Simulation summary

CsAuAmSe₃ (No. 63) by r2SCAN+rVV10 => band centre from the Fermi level (filled shells, Am 5f) -1.06 eV, electrons per atom (filled shells, Se 4p) 4.5, band centre from the Fermi level (filled shells, Se 4p) -2.39 eV
La6Bi3SbTe2 (C2/m) by r2SCAN+rVV10 => band centre from the Fermi level (filled shells, Bi 6p) -2.25 eV, electrons per atom (filled shells, Sb 5s) 1.5, band centre from the Fermi level (filled shells, Sb 5s) -9.17 eV, electrons per atom (filled shells, Sb 5p) 3.7, band centre from the Fermi level (filled shells, Sb 5p) -2.37 eV, electrons per atom (filled shells, Te 5s) 1.6
Y₆BiSb₃Te₂ (No. 12) by r2SCAN+rVV10 => band centre from the Fermi level (filled shells, Sb 5s) -9.89 eV, electrons per atom (filled shells, Sb 5p) 3.9, band centre from the Fermi level (filled shells, Sb 5p) -2.99 eV, electrons per atom (filled shells, Te 5s) 1.6, band centre from the Fermi level (filled shells, Te 5s) -12.64 eV, electrons per atom (filled shells, Te 5p) 4.6
La₂PS (No. 59) by r2SCAN+rVV10 => band centre from the Fermi level (filled shells, S 3p) -4.44 eV
Sn6SbSe3S2 (C2/m) by r2SCAN+rVV10 => band centre from the Fermi level (filled shells, Sb 5p) -3.01 eV, electrons per atom (filled shells, Se 4p) 4.5, band centre from the Fermi level (filled shells, Se 4p) -3.41 eV, electrons per atom (filled shells, S 3p) 4.6, band centre from the Fermi level (filled shells, S 3p) -3.51 eV
AgInSe2 (P3m1) by r2SCAN+rVV10 => band centre from the Fermi level (filled shells, Se 4p) -3.65 eV
ZnMnAlS₄ (No. 74) by DFT-r2SCAN => band centre from the Fermi level (filled shells, S 3p) -3.64 eV
Ca₅In₂Bi₆ (No. 55) by r2SCAN+rVV10 => band centre from the Fermi level (filled shells, Bi 6p) -2.04 eV
UNi₄P₂ (No. 136) by DFT-r2SCAN => band centre from the Fermi level (filled shells, P 3p) -4.93 eV
CuSnAs₂ (No. 31) by DFT-r2SCAN => band centre from the Fermi level (filled shells, As 4s) -10.93 eV, electrons per atom (filled shells, As 4p) 3.7, band centre from the Fermi level (filled shells, As 4p) -3.03 eV
Th3P4-type Pa₃As₄ by DFT-r2SCAN => band centre from the Fermi level (filled shells, As 4p) -3.12 eV
Ag₂Sn₂Te₃ (No. 14) by r2SCAN+rVV10 => band centre from the Fermi level (filled shells, Te 5s) -11.84 eV, electrons per atom (filled shells, Te 5p) 4.5, band centre from the Fermi level (filled shells, Te 5p) -3.26 eV
Zr₄Nb₂C₃Sb₃ (No. 15) by DFT-r2SCAN => band centre from the Fermi level (filled shells, Sb 5s) -9.91 eV, electrons per atom (filled shells, Sb 5p) 3.5, band centre from the Fermi level (filled shells, Sb 5p) -3.38 eV
K₂InSb (No. 57) by r2SCAN+rVV10 => band centre from the Fermi level (filled shells, Sb 5s) -8.37 eV, electrons per atom (filled shells, Sb 5p) 4.2, band centre from the Fermi level (filled shells, Sb 5p) -1.34 eV
Y₅SnS₄ (No. 87) by DFT-r2SCAN => band centre from the Fermi level (filled shells, S 3p) -5.32 eV
Ba2InSe4 (P21/m) by r2SCAN+rVV10 => band centre from the Fermi level (filled shells, Se 4p) -2.26 eV